First-principles data

With r²SCAN+rVV10, we obtain for the reaction O-W(NtBu)2(NMe2)* + H2O + H2O → O-W(NtBu)2(OH)* + HNMe2 + H2O (co-reactant's ligand exchange; following O-H* + W(NtBu)2(NMe2)2 → O-W(NtBu)2(NMe2)* + HNMe2; the grafted W is bonded to one O of the surface) on OH-terminated α-cristobalite SiO<sub>2</sub>(101) with 4.9 OH nm⁻² as single silanols (periodic cell with a 1.63 nm² cross section) a TS bond length of the new H-O bond of 1.45 Å, a TS bond length of the new H-N bond of 1.45 Å, a TS bond length of the new W-O bond of 2.18 Å, a transition-state O-H bond length, shorter of the two bonds broken of 1.05 Å, a transition-state O-H bond length, longer of the two bonds broken of 1.10 Å and a TS bond length of the scissile W-N bond of 2.11 Å.